Mg2HgZnTe2Se2 (Pmm2)
functional: r²SCAN+D3(BJ)
remark: doubtful: it includes the strain energy of another functional's geometry
formation energy: -0.81 eV/atom

Ti2VSi6 (C222)
functional: PBEsol
formation energy: -0.64 eV/atom

B2CTe (I-42d)
functional: RPA@r²SCAN
formation energy: 0.39 eV/atom

VTaNb (I4mm)
functional: HSE06
formation energy: 0.03 eV/atom

Ag2GeTe3 (Imm2)
functional: r2SCAN
formation energy: -0.09 eV/atom

Ti2Os (P-3m1)
functional: LDA
remark: doubtful
formation energy: -0.52 eV/atom

B5N4Sb (Imm2)
functional: HSE06
formation energy: -0.23 eV/atom

Na2LaO6I (R-3)
functional: PBEsol
formation energy: -1.73 eV/atom